Calculated properties

## reaction Ru(PhEt)(chd)* → Ru(chd)* + PhEt* on Ru(0001) precovered with 3.8 NH per nm², 1.59 nm² cell, PhEt: ethylbenzene, chd: 1,3-cyclohexadiene
rev-vdW-DF2 results
remark: this method missed its lab check on clean surfaces' barriers; the clean surface's value is doubtful
TS energy shift, covered minus clean surface, gas-referenced: 0.35 eV